Al2C2Ti3W(11-20) (P3m1), 4.5 Å slab | HSE03 | electronic DOS in a window of about ±0.2 eV centered on the Fermi energy 0.559 states/eV per atom
uranium monoarsenide (UAs) (Fm-3m) | HISS | net magnetic moment μ 1.41 Bohr magnetons per atom
FO4RbS (P-1) | HSE06 | calculated largest spacing between adjacent energy levels near the Fermi level 5.807 eV | calculated energy of the lowest unoccupied state relative to the highest occupied state 5.807 eV
Y2RhSi2 (C2/m), neutral Rh vacancy, 30-atom cell, from the pure elements | PBEsol | ΔEf 2.98 eV
CdBr2 (R-3m), sheet, 1 layer | LDA | E_vac − E_CBM 3.53 eV
RhO2 (Pa-3), (001) surface, 14.4 Å film | PBEsol | electronic DOS in a window of about ±0.2 eV centered on the Fermi energy 0.814 states/eV per atom
UPt (Cmcm), (001) surface, 7.9 Å film | PBEsol | average nearest-neighbor distance 2.613 angstrom | slab thickness between the outermost nuclei 5.891 angstrom | smallest interatomic separation 2.601 angstrom
Cd3MgO6Zn2 (R3), neutral Cd vacancy (VCd), supercell of 24 atoms | HSE03 | calculated largest spacing between adjacent energy levels near the Fermi level 0.678 eV | calculated energy of the lowest unoccupied state relative to the highest occupied state 0.045 eV | total spin moment per cell 2 Bohr magnetons | maximum atom-resolved spin moment 0.632 Bohr magnetons
Sc3Ru2Ir, (10-10) film, about 8 Å thick ({211} on the underlying cubic axes), with Co for the outermost Ir | PBEsol | average nearest-neighbor distance 2.587 angstrom | out-of-plane distance between the outermost atoms 6.372 angstrom | substituent–host NN distance in the slab 2.378 angstrom
HgZnS2 (Pmn21), (010) surface, 8.0 Å film | MS1 | E_vac − E_VBM 5.82 eV
GaMg2O6Pt (R3), neutral Mg vacancy (VMg) (site 1 of 2), 40-atom cell, μi = μi(pure element) | PBEsol | ΔEf 7.66 eV
AlAsGa3N3 (Cm) | r²SCAN | lattice parameter a 12.53 angstrom | b-axis lattice constant 3.353 angstrom | cell parameter along the c axis 5.873 angstrom | ∠(a, c) of the conventional cell 117.8 degrees